Ba1 Ca2 Ni1 Sr1 [P4/mmm] was studied in r2SCAN (remark: metallic, and in good metals electrons carry most of the heat), where its bulk-to-shear modulus ratio equals 1.81, its longitudinal wave velocity equals 3.43 km s⁻¹, its transverse sound velocity equals 1.93 km s⁻¹, its mean sound velocity v_m equals 2.15 km s⁻¹, its θ_D equals 187 K and its minimal lattice thermal conductivity (k_min) equals 0.35 W/mK.

As4 Ba3 In2 [C2/c] was studied in r2SCAN+rVV10, where its bulk-to-shear modulus ratio equals 1.92, its longitudinal wave velocity equals 3.60 km s⁻¹, its transverse sound velocity equals 2.00 km s⁻¹, its mean sound velocity v_m equals 2.22 km s⁻¹, its θ_D equals 208 K and its minimal lattice thermal conductivity (k_min) equals 0.42 W/mK.

Within r2SCAN+rVV10, Ba(OH)Cl·2H2O [P4/nmm] is found to have a bulk-to-shear modulus ratio of 2.00, a longitudinal wave velocity of 3.99 km s⁻¹, a transverse sound velocity of 2.18 km s⁻¹, a mean sound velocity v_m of 2.43 km s⁻¹, a θ_D of 322 K and a minimal lattice thermal conductivity (k_min) of 0.92 W/mK.

Within r2SCAN, As4 Fe1 Mn3 [P2/m] (remark: metallic, and in good metals electrons carry most of the heat) is found to have a bulk-to-shear modulus ratio of 1.81, a longitudinal wave velocity of 4.69 km s⁻¹, a transverse sound velocity of 2.64 km s⁻¹, a mean sound velocity v_m of 2.94 km s⁻¹, a θ_D of 342 K and a minimal lattice thermal conductivity (k_min) of 0.85 W/mK.